Computed values

| Formula | Case | Method | Remark | Result |
|---|---|---|---|---|
| bare (100)-oriented copper surface | ordered monolayer of the phosphonic acid C12H27O3P (R-PO(OH)2 → RPO3H* + ½ H2, R = dodecyl) | BEEF-vdW on rev-vdW-DF2 geometries | not checked against measurements; a small difference, which magnifies errors; at one density or more, a proton has passed between the heads, so the equation gives their average form | reaction energy per added molecule (on going from 4.51 to 5.26 per nm², negative if favourable) -1.1 eV |
| adsorbate-free monoclinic HfO2(-111) surface | ordered monolayer of the carboxylic acid C13H10O2 (R-COOH → RCOO* + H*, R = biphenyl-4-yl, H* on a surface anion) | optB88-vdW on rev-vdW-DF2 geometries | not checked against measurements; a small difference, which magnifies errors | reaction energy per added molecule (on going from 2.29 to 4.58 per nm², negative if favourable) -2.8 eV |
| adsorbate-free α-Al2O3(0001) | ordered monolayer of the phosphonic acid C12H11O3P (R-PO(OH)2 → RPO3H* + H*, R = biphenyl-4-yl, H* on a surface anion) | BEEF-vdW on rev-vdW-DF2 geometries | not checked against measurements; a small difference, which magnifies errors; at one density or more, protons moved, so the layer isn't quite the equation's product; at one density or more, includes a rearrangement of the surface | reaction energy per added molecule (on going from 2.56 to 3.41 per nm², negative if favourable) -1.4 eV; reaction energy per added molecule (on going from 3.41 to 5.11 per nm², negative if favourable) -2.0 eV |
| methylated amorphous SiO2 (a model of SiOCH), with 2.8 Si-CH3 and 1.4 OH per nm² | inhibitor layer of trimethoxy(propyl)silane (bound by Si(nPr)(OMe)3 + H* → SiC5H13O2* + CH4O), 1.45 nm² cell | rev-vdW-DF2//r2SCAN+rVV10 | r2SCAN+rVV10 missed its lab check on layers' densities and losses; another form might fill its gaps; one patch of a glass that a learned potential made; the slab may have a lower form; this layer may not form | reaction energy per added molecule (from 0 to 0.7 per nm²) -0.69 eV; reaction energy per added molecule (from 0.7 to 1.4 per nm²) 0.68 eV |